Calculated properties

Within r²SCAN+rVV10 on rescaled rev-vdW-DF2 geometries, a single As dopant replacing a host atom 2.2 Å under the Ir(111) surface (remark: the same calculation in rev-vdW-DF2 missed its lab check on pure metals) is found to have a substitution energy (As taken from gaseous AsH3 minus 3/2 H2, Ir returned to solid Ir) of 0.68 eV and a segregation energy (from the like site 4.4 Å deep, negative if this site is favored) of -0.33 eV.

a single Ta dopant replacing a host atom 4.0 Å under the Rh(110) surface was studied in r²SCAN+rVV10 on rescaled rev-vdW-DF2 geometries (remark: the same calculation in rev-vdW-DF2 missed its lab check on pure metals), where its substitution energy (Ta taken from solid Ta, Rh returned to solid Rh) equals -2.35 eV and its segregation energy (from the like site 5.2 Å deep, negative if this site is favored) equals -0.13 eV.

Within rev-vdW-DF2, a single Br-for-Ir substitution 3.5 Å under the terminating Si plane of IrSi(011) (indexed with b < a < c) (remark: this method missed its lab check on pure metals; a whole plane shifted sideways, so it may depend on the slab's size; metastable, as a structure with a displaced host atom lies lower) is found to have a substitution energy (Br taken from gaseous HBr minus ½ H2, Ir returned to solid Ir) of 3.79 eV.

Within BEEF-vdW on rescaled rev-vdW-DF2 geometries, ruthenium incorporated at one lattice site of the aluminum plane that terminates the (001) surface of theta-phase CuAl₂ (Ru moves off-site on relaxation) (remark: the same calculation in rev-vdW-DF2 missed its lab check on pure metals; run without spin, though it may be magnetic) is found to have a substitution energy (Ru taken from solid Ru, Al returned to solid Al) of -0.14 eV and a segregation energy (from the like site 4.7 Å deep, negative if this site is favored) of 0.09 eV.

Within RPBE on rescaled rev-vdW-DF2 geometries, P in place of one Ti atom 4.5 Å below the Ti(0001) surface (remark: the same calculation in rev-vdW-DF2 missed its lab check on pure metals; magnetic, but relaxed without spin) is found to have a substitution energy (P taken from gaseous PH3 minus 3/2 H2, Ti returned to solid Ti) of -1.62 eV.

Within r²SCAN+rVV10 on rescaled rev-vdW-DF2 geometries, a single Pt dopant replacing a host atom 0.7 Å under the Mo(111) surface (remark: the same calculation in rev-vdW-DF2 missed its lab check on pure metals) is found to have a substitution energy (Pt taken from solid Pt, Mo returned to solid Mo) of -0.62 eV and a segregation energy (from the like site 5.2 Å deep, negative if this site is favored) of -1.17 eV.

the Sn_Ni defect 0.5 Å beneath the Ni/Si-terminated (111) surface of NiSi (indexed with b < a < c) was studied in BEEF-vdW on rescaled rev-vdW-DF2 geometries (remark: the same calculation in rev-vdW-DF2 missed its lab check on pure metals; a host atom moved far off its site), where its substitution energy (Sn taken from solid α-Sn, Ni returned to ferromagnetic solid Ni) equals 0.65 eV.

a single Cl dopant replacing a host atom 3.7 Å under the Cu(110) surface was studied in RPBE on rescaled rev-vdW-DF2 geometries (remark: the same calculation in rev-vdW-DF2 missed its lab check on pure metals), where its substitution energy (Cl taken from gaseous HCl minus ½ H2, Cu returned to solid Cu) equals 2.62 eV.